| Crystal | Symmetry | Case | Theory | Remark | Unpaired electrons outside 4f shells (charge 0) | Unpaired electrons outside 4f shells (charge -1) |
|---|---|---|---|---|---|---|
| BaTb₂S₄ (barium terbium sulfide) | Pnma, no. 62 | Cr at the Tb position, on the 4c site with fractional coordinates (0.08, 0.25, 0.9) | r2SCAN+rVV10 with HSE06 band edges | further charges may be stable | 3 | 4 |